Simulation summary

| compound | symmetry | system | functional | remark | result |
|---|---|---|---|---|---|
| MnZnO2 | P-6m2 | (11-20) surface, 3.6 Å film | GGA-PBEsol | not the ground state | DOS near EF (about ±0.2 eV) 0.175 states/eV per atom; spin polarization P close to the Fermi level 49.09 %; largest on-site spin moment 4.221 Bohr magnetons |
| W3MoSe4Te4 | P3m1, #156 | Br substitutional on Se (Br_Se) (site 3 of 4), substituted fraction x = 1/12 | LDA | doubtful: it includes the strain energy of another functional's geometry | substitution energy E_sub 0.8 eV |
| malayaite (CaSnSiO5) | - | Ga substitutional on Si (Ga_Si), substituted fraction x = 1/4 | RPBE | doubtful: it includes the strain energy of another functional's geometry | substitution energy E_sub 5.1 eV |
| MgCdGe2O6 | R3, #146 | - | SevenNet-0+D3(BJ) (machine-learned potential) | - | Voigt–Reuss–Hill shear modulus 67.32 GPa; E_VRH 177.4 GPa; elastic stiffness coefficient c11 310.2 GPa; elastic stiffness coefficient c12 140.9 GPa; elastic stiffness coefficient c13 89.44 GPa; elastic stiffness coefficient c33 230.3 GPa |